Calculated properties

According to HSE06, the (010) monoclinic Cd2ZnTe3 surface (Cc) (20.2 Å film) has an electron affinity of 3.77 eV.
At the HSE06 level, the (110) surface of TaRuO4 (I41md) (9.6 Å film) shows an electron affinity of 6.15 eV.